Formula; Case; Functional; Remark; Energy of removal at the most favourable site found, using surface ligands where any are needed [eV]
Cl-adsorbed Si(100) (θ = 6.8 Cl/nm², clean starting surface: p(2×2), buckled dimers); removal of one surface atom as SiCl(g), 1.18 nm² cell; r2SCAN+rVV10; "not checked against measurements; an upper bound"; 6.22